With DD-PBE0 + transition-state theory with r2SCAN prefactors, we obtain for an O vacancy in amorphous In-Ga-Zn oxide (In:Ga:Zn = 1:1:4) (156-atom sample no. 6) (remark: a learned potential made the glass; not checked against measurements; corrected for the glass's own relaxation) an activation energy of the defect's diffusivity (charge +2, 100 to 400 °C) of 1.74 eV and a log10 of the diffusivity's Arrhenius prefactor in cm²/s (charge +2, 100 to 400 °C) of -1.7.
Calculations on V_O in a-InGaZnO4 (cooling rate 3 K/ps) (168-atom model no. 6) with r2SCAN + transition-state theory (remark: a learned potential made the glass; not checked against measurements) yield an activation energy of the defect's diffusivity (charge +2, 100 to 400 °C) of 1.33 eV and a log10 of the diffusivity's Arrhenius prefactor in cm²/s (charge +2, 100 to 400 °C) of -1.4.
With HSE06 + transition-state theory with r2SCAN prefactors, we obtain for V_O in amorphous In-Zn-O (In:Zn = 1:5 at. ratio) (150-atom model no. 5) (remark: a learned potential made the glass; not checked against measurements; the highest saddle's energy is only estimated) an activation energy of the defect's diffusivity (charge +2, 100 to 400 °C) of 1.35 eV and a log10 of the diffusivity's Arrhenius prefactor in cm²/s (charge +2, 100 to 400 °C) of -0.5.
With HSE06 (relaxed in HSE06) + transition-state theory with r2SCAN prefactors, we obtain for an O vacancy in amorphous In-Ga oxide (In:Ga = 2:1) (180-atom sample no. 7) (remark: a learned potential made the glass; not checked against measurements; corrected for the glass's own relaxation) an activation energy of the defect's diffusivity (charge +2, 100 to 400 °C) of 1.28 eV and a log10 of the diffusivity's Arrhenius prefactor in cm²/s (charge +2, 100 to 400 °C) of -1.4.
Calculations on interstitial H in amorphous In-Zn oxide (In:Zn = 5:1) (174-atom sample no. 6) with HISS + transition-state theory with r2SCAN prefactors (remark: a learned potential made the glass; the activation energy is too high, to judge by measurements; the highest saddle's energy is only estimated) yield an activation energy of the defect's diffusivity (charge +1, 100 to 400 °C) of 1.29 eV and a log10 of the diffusivity's Arrhenius prefactor in cm²/s (charge +1, 100 to 400 °C) of -1.1.
With r2SCAN + transition-state theory, we obtain for V_O in amorphous In-Zn-O (In:Zn = 1:2 at. ratio) (156-atom model no. 1) (remark: a learned potential made the glass; not checked against measurements) an activation energy of the defect's diffusivity (charge +2, 100 to 400 °C) of 1.49 eV and a log10 of the diffusivity's Arrhenius prefactor in cm²/s (charge +2, 100 to 400 °C) of -1.1.
With HSE06 + transition-state theory with r2SCAN prefactors, we obtain for interstitial H in amorphous In-Ga-Zn oxide (In:Ga:Zn = 5:1:6) (162-atom sample no. 2) (remark: a learned potential made the glass; the activation energy is too high, to judge by measurements) an activation energy of the defect's diffusivity (charge +1, 100 to 400 °C) of 0.87 eV and a log10 of the diffusivity's Arrhenius prefactor in cm²/s (charge +1, 100 to 400 °C) of -2.5.
Calculations on interstitial H in amorphous In-Ga-Zn-O with an In:Ga:Zn atomic ratio of 1:2:1 (171-atom model no. 8) with HISS + transition-state theory with r2SCAN prefactors (remark: a learned potential made the glass; the activation energy is too high, to judge by measurements; the highest saddle's energy is only estimated) yield an activation energy of the defect's diffusivity (charge +1, 100 to 400 °C) of 1.73 eV and a log10 of the diffusivity's Arrhenius prefactor in cm²/s (charge +1, 100 to 400 °C) of -0.8.
With HSE06 (relaxed in HSE06) + transition-state theory with r2SCAN prefactors, we obtain for H_i in a-In2O3 (180-atom model no. 1) (remark: a learned potential made the glass; the activation energy is too high, to judge by measurements) an activation energy of the defect's diffusivity (charge +1, 100 to 400 °C) of 1.06 eV and a log10 of the diffusivity's Arrhenius prefactor in cm²/s (charge +1, 100 to 400 °C) of -2.2.
Calculations on interstitial H in amorphous Ga-Zn oxide (Ga:Zn = 1:2) (156-atom sample no. 1) with HISS + transition-state theory with r2SCAN prefactors (remark: a learned potential made the glass; the activation energy is too high, to judge by measurements) yield an activation energy of the defect's diffusivity (charge +1, 100 to 400 °C) of 1.25 eV and a log10 of the diffusivity's Arrhenius prefactor in cm²/s (charge +1, 100 to 400 °C) of -1.9.
With HSE06 (relaxed in HSE06) + transition-state theory with r2SCAN prefactors, we obtain for V_O defect in amorphous In-Ga-Zn oxide, In/Ga/Zn = 3/1/2 (168-atom model no. 7) (remark: a learned potential made the glass; not checked against measurements) an activation energy of the defect's diffusivity (charge +2, 100 to 400 °C) of 1.64 eV and a log10 of the diffusivity's Arrhenius prefactor in cm²/s (charge +2, 100 to 400 °C) of -1.4.
Calculations on interstitial H in amorphous In-Ga-Zn-O with an In:Ga:Zn atomic ratio of 2:1:2 (averaged over samples) with HISS + transition-state theory with r2SCAN prefactors (remark: a learned potential made the glass; the activation energy is too high, to judge by measurements) yield an activation energy of the defect's diffusivity (charge +1, 100 to 400 °C) of 1.39 eV.